reaction MoO2(acac)2* → MoO(acac)2* + O* on Mo(110) precovered with 9.1 NH per nm², 1.75 nm² cell, acac: acetylacetonate by optB88-vdW//rev-vdW-DF2 (remark: the same calculation in rev-vdW-DF2 missed its lab check on clean surfaces' barriers; the layer has a lower arrangement that the search missed; the barrier may be too high, as the path starts above the reactants' lowest state; the layer rearranges into a higher form than its reference, and a lower one may exist; it binds differently on the clean surface) => energy of the transition state less that on the clean surface, both relative to the gas 3.34 eV
amorphous SiO2 surface with 1.4 free OH/nm², etch step (*O)SiF3 + H2O(g) → *OH + SiF3(OH)(g) (H2O breaking the last Si-O back bond; once the site has reacted with 2 HF), at the Si that starts bonded to F at 1.56, F at 1.57, F at 1.58 and O at 1.59 Å, whose 1.59 Å bond breaks, 1.45 nm² cell by r2SCAN+rVV10 (remark: this method missed its lab check on barriers; a higher saddle may lie on the way; one patch of a glass that a learned potential made; one site of one small amorphous model; the surface is metastable, as it has a lower form) => activation barrier (from the adsorbed state) 1.02 eV, transition-state energy (relative to the separated reactants) 0.39 eV, reverse barrier (from the adsorbed products) 0.93 eV
monoclinic HfO2 (P21/c), W on Hf's site next to a vacancy of Hf, net spin 0 μB at charge 0 and 1 μB at charge -1 by hybrid DFT (HSE06) (remark: one charge is never the lowest (negative U); one vibration describes it poorly; from an extrapolated curve; such values missed their lab check) => Huang Rhys factor (charge 0, from the geometry of charge -1) 46
free monolayer of h-BN, one impact of a neutral 25 eV H atom, incident along the normal, on a line that passes 0.71 Å from B at the top and 0.73 Å from N at the top, slab at 0 K, depths below the host's highest atom, negative above it by r2SCAN molecular dynamics (remark: one trajectory, not a mean) => depth of the projectile (at 0.1 fs) -2.76 Å, depth of the projectile (at 1 fs) -2.13 Å, depth of the projectile (at 2 fs) -1.50 Å, depth of the projectile (at 2.9 fs) -0.87 Å, depth of the projectile (at 3.8 fs) -0.34 Å, depth of the projectile (at 3.9 fs) -0.25 Å
gaseous Mo(C6H6)(CO), name: (benzene)(carbonyl)molybdenum by G0W0@ωB97X-D3(BJ)//ωB97X-D3(BJ) (remark: not checked against measurements) => binding energy of occupied level 1 (counted from the highest, with levels of like energy grouped) 6.5 eV, binding energy of occupied level 2 (counted from the highest, with levels of like energy grouped) 6.8 eV, binding energy of occupied level 3 (counted from the highest, with levels of like energy grouped) 7.0 eV, binding energy of occupied level 4 (counted from the highest, with levels of like energy grouped) 10.4 eV, binding energy of occupied level 5 (counted from the highest, with levels of like energy grouped) 12.4 eV, binding energy of occupied level 6 (counted from the highest, with levels of like energy grouped) 13.9 eV
Al4Sb3As (P-43m), H dopant on an As site, an ordered alloy by DD-RSH-CAM => highest stable charge 2 e, lowest stable charge -2 e
single Ga interstitial in amorphous SiO2 containing one OH group for every six Si atoms, charge +3, Fermi level at mid-gap, mean over cells' lowest sites by r2SCAN+rVV10 on r2SCAN geometries (remark: not checked against measurements; the glass is a bond-switching model) => solution energy (against bulk Ga) 5.51 eV, solution energy (against a free Ga atom) 2.48 eV
amorphous Ta2O5 with a surface OH concentration of 4.7 per nm², reaction O-H* + O-TaCl4* → (O)2TaCl3* + HCl (later ligand exchange; following O-H* + TaCl5 → O-TaCl4* + HCl; the grafted Ta is bonded to one O of the surface; one surface proton has also moved), 1.27 nm² cell by ωB97M-V//r2SCAN+rVV10 (remark: r2SCAN+rVV10 missed its lab check on barriers; may be largely strain; one patch of a glass that a learned potential made) => activation barrier 0.81 eV, reverse barrier (from the adsorbed products) 0.36 eV
amorphous gallium zinc oxide with an atomic Ga:Zn ratio of 5:1, O atom (bonded to 3 Ga at 1.85 to 1.91 Å) (the higher in coupling of 2 such), defect-free, quenched sample 6 by HSE06 on r2SCAN geometries (remark: such values missed their lab check; a learned potential made the glass) => quadrupole coupling C_Q of ¹⁷O 6.60 MHz
a-Si3N4 (4.3 F nm⁻², 4.3 NH nm⁻²), etch step (*N)SiF3 + CF4(g) → *N(CF3) + SiF4(g) (CF4 breaking the last Si-N back bond; once the site has reacted with 2 HF), at the Si that starts bonded to F at 1.57, F at 1.58, F at 1.58 and N at 1.67 Å, whose 1.67 Å bond breaks, 1.16 nm² cell by RPBE//r2SCAN+rVV10 (remark: r2SCAN+rVV10 missed its lab check on barriers; a structure isn't fully relaxed; its edge-sharing tetrahedra may be unusually reactive; one patch of a glass that a learned potential made; one site of one small amorphous model; the surface is metastable, as it has a lower form) => activation barrier (from the adsorbed state) 3.79 eV, transition-state energy (relative to the separated reactants) 3.91 eV, reverse barrier (from the adsorbed products) 4.36 eV, overall barrier (largest rise from any state to a later one, desorption included) 3.91 eV
MgO (Fm-3m), Li dopant on a Mg site adjacent to a Na dopant on a Mg site, charge -1, spin 1/2, about Cs symmetry, nucleus: Mg with 6 O at 2.03 to 2.12 Å, 2.11 Å from the atom with the most spin by DD-PBE0 on HSE06 geometries (remark: HSE06, which gave the structure, may spread the hole too far; the isotropic part lacks core polarization) => isotropic ²⁵Mg hyperfine coupling a 4.73 MHz, axial ²⁵Mg hyperfine coupling b (A∥ = a + 2b) -0.74 MHz
Ba- and W-codoped o-ZrO2 (Pca2₁), Ba at 3.12% and W at 3.12% of the cation sublattice, stress-free, one quasi-random Zr30BaWO64 cell by r2SCAN+rVV10 => volume per cation site 34.39 Å³, mean polar displacement of the anions from their fluorite sites 0.282 Å